Calculated properties

At the PET-MAD-S 1.6 (machine-learned potential) level, BiSc$_4$Te$_4$ (space group C2/m) shows a lowest zone-center optical phonon frequency (negative if imaginary) of 56.47 cm-1.